Simulation summary

crystal & system & observed & functional & cell length c [Å] & crystallographic density D_x [g/cm³] & mean distance to the closest neighbouring atom [Å] & shortest Mg–neighbor distance in the first coordination shell [Å] & maximum first-shell bond length around magnesium [Å] & lattice strain perpendicular to the (101̄0) planes [%] \\
\hline
hcp Mg & +1.5% biaxial strain in the (10-10) plane & unstrained Mg (HCP, P63/mmc): density 1.74 g/cm³ (298 K); unstrained Mg (hcp, P63/mmc): a = 3.209, c = 5.209 Å (300 K) & GGA-PBEsol & 5.216 & 1.773 & 3.149 & 3.149 & 3.229 & -1.902 \\